Calculated properties

We ran HSE06 + SOC on electrons in Na2Ba2B10O17(OH)2 [C2] and found that its S at carrier concentration 1e+18 cm⁻³ and T = 300 K is -437 μV/K, its S at carrier concentration 1e+19 cm⁻³ and T = 300 K is -244 μV/K, its S at carrier concentration 1e+20 cm⁻³ and T = 300 K is -87 μV/K and its S at carrier concentration 1e+21 cm⁻³ and T = 300 K is -18 μV/K.